First-principles data

PBEsol run on Li2NiAlO4 (space group C2/m, monoclinic), (001) in-plane biaxial strain of -1.5% finished: D(E) averaged from about 0.2 eV below to about 0.2 eV above EF = 0.295 states/eV per atom, spin polarization ratio near the Fermi energy = 99.85 %, largest atomic spin magnetic moment = 0.742 μ_B, strain energy per atom = 3.303 meV/atom, mean in-plane stress σ∥ (positive = tensile) = -3.974 GPa
rev-vdW-DF2 run on NbWTe4 (space group P-6m2, hexagonal), +3% strain along [1-100], no Poisson relaxation finished: D(E) averaged from about 0.2 eV below to about 0.2 eV above EF = 0.566 states/eV per atom, strain energy per atom = 7.625 meV/atom, stress along the uniaxial loading direction (positive for tension) = 3.205 GPa
LDA run on ordered Si2.5Sn0.5C2 (space group R3m, rhombohedral), under an applied pressure of 1.5 GPa finished: D(E) averaged from about 0.2 eV below to about 0.2 eV above EF = 0.214 states/eV per atom
r²SCAN run on Fe2PtNi (space group Cmmm, orthorhombic) finished: D(E) averaged from about 0.2 eV below to about 0.2 eV above EF = 0.576 states/eV per atom, mean Fermi speed = 4.909 10⁵ m/s, spin polarization ratio near the Fermi energy = -52.05 %, largest atomic spin magnetic moment = 3.008 μ_B
PBE run on La2NiLiSb4 (space group P-4m2, tetragonal), (100) in-plane biaxial strain of +1% finished: D(E) averaged from about 0.2 eV below to about 0.2 eV above EF = 0.434 states/eV per atom, strain energy per atom = 1.777 meV/atom, mean in-plane stress σ∥ (positive = tensile) = 1.097 GPa
PBEsol run on SnSi2 (space group Imma) finished: D(E) averaged from about 0.2 eV below to about 0.2 eV above EF = 0.121 states/eV per atom
PBEsol run on TiWO5 (space group Pm, monoclinic) (remark: doubtful: it relaxed to a cell whose proportions differ from the given one's by over 8%) finished: D(E) averaged from about 0.2 eV below to about 0.2 eV above EF = 0.108 states/eV per atom
r2SCAN+rVV10 run on orthorhombic PdGe (remark: doubtful: the k-mesh, or the interpolation on it, may be too coarse) finished: D(E) averaged from about 0.2 eV below to about 0.2 eV above EF = 0.240 states/eV per atom
rSCAN run on Pb4C3Ge (space group P-4m2, tetragonal), under an applied pressure of 2 GPa (remark: doubtful) finished: D(E) averaged from about 0.2 eV below to about 0.2 eV above EF = 0.162 states/eV per atom
SCAN run on LaBi2RuO6 (space group R3, rhombohedral) finished: D(E) averaged from about 0.2 eV below to about 0.2 eV above EF = 0.374 states/eV per atom, spin polarization ratio near the Fermi energy = -99.97 %, largest atomic spin magnetic moment = 0.795 μ_B
LDA run on hcp Cd (space group P63/mmc, hexagonal) finished: D(E) averaged from about 0.2 eV below to about 0.2 eV above EF = 0.230 states/eV per atom, mean Fermi speed = 13.92 10⁵ m/s
PBEsol run on ZnSiBi2 (space group I-42d, tetragonal) (remark: doubtful) finished: D(E) averaged from about 0.2 eV below to about 0.2 eV above EF = 0.057 states/eV per atom